ordered Ag2SnSe0.5S1.5Te (P1, #1) by SevenNet-0+D3(BJ) (machine-learned potential) → formation energy -0.2 eV per atom
Mg3NCl2I (Pm, #6) by HSE → formation energy -1.3 eV per atom
ordered Mg0.75Hg0.25S (P-43m, #215) by GGA-PBEsol → formation energy -1.1 eV per atom
YNiHgSn2 (I-4m2, #119) by SCAN → formation energy -0.2 eV per atom
VGaF3 (Pm-3m, #221) by AM05 → formation energy -1.9 eV per atom
TiGa (Pnma, #62) by PET-MAD-S 1.6 (machine-learned potential) → formation energy -0.5 eV per atom
Y4AgCd (P4/mmm, #123) by rSCAN (remark: doubtful: it includes the strain energy of another functional's geometry) → formation energy -0.2 eV per atom
In4P2NSb (Pmm2, #25) by r²SCAN → formation energy -0.1 eV per atom
MgLi5 (P-62m, #189) by r²SCAN → formation energy 0.0 eV per atom
Ta3NbAsBi3 (Cm) by GGA-PBEsol → formation energy 0.2 eV per atom
PtCd5 (P-6m2, #187) by PET-OMat-S (machine-learned potential) → formation energy -0.1 eV per atom
ordered Ta0.5Nb0.5Co3Al2 (I4/mmm, #139) by r²SCAN → formation energy -0.4 eV per atom
HfZr2VN4 (P-6m2, #187) by r²SCAN → formation energy -1.6 eV per atom
ScZrRu2 (P4/mmm, #123) by GGA-PBEsol → formation energy -0.6 eV per atom
SnZn3Se2Te2 (Amm2, #38) by LDA (remark: doubtful: it includes the strain energy of another functional's geometry) → formation energy -0.4 eV per atom
Fr2PI4Br (I4mm, #107) by r²SCAN → formation energy -1.1 eV per atom
NbAl5 (Amm2, #38) by HSE → formation energy -0.2 eV per atom
ordered AuPSe0.5S1.5 (P1, #1) by rVV10 → formation energy -0.1 eV per atom
NaBC (P63/mmc, #194) by r²SCAN → formation energy -0.2 eV per atom
CoNiAg (I4mm) by GGA-PBEsol → formation energy 0.2 eV per atom
Rh2Al2Sn (P-3m1) by MS-PBEl → formation energy -0.7 eV per atom
ordered In0.25Ga0.75Sb (I-42m, #121) by r²SCAN → formation energy -0.2 eV per atom
Cd3N2 (C2/m, #12) by optPBE-vdW (remark: doubtful: it includes the strain energy of another functional's geometry) → formation energy 0.5 eV per atom; vs lab value: Cd3N2 (Ia-3): formation enthalpy = 39.8 kcal/mol, or 0.345 eV/atom (298 K)
Ta5Si (R-3m, #166) by TM → formation energy -0.1 eV per atom; vs lab value: Ta5Si (phase not stated): formation enthalpy = -135 kJ/mol (298 K)
ordered Cd0.4Hg0.4Zn0.2S (Cm, #8) by rev-vdW-DF2 (remark: doubtful: it includes the strain energy of another functional's geometry) → formation energy -0.5 eV per atom
LaRuRh (Imma) by r²SCAN → formation energy -0.4 eV per atom
ordered Hf0.75Zr1.25Al (Cm, #8) by PET-OMat-S (machine-learned potential) → formation energy -0.2 eV per atom
Rh3Zn (Pm-3m) by MS0 → formation energy -0.1 eV per atom
MgCd2AsClI2 (Pm, #6) by GGA-PBEsol → formation energy -0.8 eV per atom
WTiSiGe3 (C2, #5) by MS0 (remark: doubtful: it includes the strain energy of another functional's geometry) → formation energy -0.2 eV per atom
ordered Mg0.2Zn0.8O (R-3m, #166) by TPSS (remark: doubtful: it includes the strain energy of another functional's geometry) → formation energy -1.7 eV per atom
ordered Cd0.25Zn0.75Se0.5Te0.5 (Pm, #6) by GGA-PBEsol → formation energy -0.5 eV per atom